First-principles data

[harmonic transition-state theory on optB88-vdW//rev-vdW-DF2] decomposition of surface-bound CH3CH2I to surface-bound C2H5 and I on Rh(111) with 6.0 coadsorbed Cl atoms per nm², surface cell area 1.01 nm² (remark: the same calculation in rev-vdW-DF2 missed its lab check on clean surfaces' barriers): log10 kf(200 °C) in s⁻¹ = 3.2, log10 kf(300 °C) in s⁻¹ = 4.8, log10 kf(400 °C) in s⁻¹ = 5.9, log10 of the backward rate constant in site⁻¹ s⁻¹ at 300 °C and unit coverages = -1.3
[harmonic transition-state theory on r²SCAN+rVV10//rev-vdW-DF2] dissociative step AlCl → Al + Cl with all species adsorbed on Al/Ru-terminated RuAl(110) (remark: the same calculation in rev-vdW-DF2 missed its lab check on barriers; the slab's lower magnetic state isn't used): log10 kf(200 °C) in s⁻¹ = 4.3, log10 kf(300 °C) in s⁻¹ = 5.7, log10 kf(400 °C) in s⁻¹ = 6.7, log10 of the backward rate constant in site⁻¹ s⁻¹ at 300 °C and unit coverages = 9.4, log10 of the reaction probability per gas-surface collision at 300 °C = 0.0
[harmonic transition-state theory on rev-vdW-DF2] reaction Ni(iPr-dad)2* → Ni(CH3CH(CH3)NCHCHNC(CH3)CH3)(iPr-dad)* + H* on Ni/Si-terminated NiSi(111) precovered with 0.6 iPr-dad per nm², 1.54 nm² cell, iPr-dad: 1,4-diisopropyl-1,4-diazabutadiene (remark: this method missed its lab check on clean surfaces' barriers; the layer rearranges into a higher form than its reference, and a lower one may exist; may be too fast, as any rise to the separated fragments isn't counted): log10 kf(200 °C) in s⁻¹ = 6.0, log10 kf(300 °C) in s⁻¹ = 7.5, log10 kf(400 °C) in s⁻¹ = 8.5
[harmonic transition-state theory on RPBE//rev-vdW-DF2] SiCl2F(ads) → SiClF(ads) + Cl(ads) on C54-TiSi2(131) (Si/Ti termination, a < b < c): log10 kf(200 °C) in s⁻¹ = 11.9, log10 kf(300 °C) in s⁻¹ = 12.0, log10 kf(400 °C) in s⁻¹ = 12.2, log10 of the backward rate constant in site⁻¹ s⁻¹ at 300 °C and unit coverages = 4.9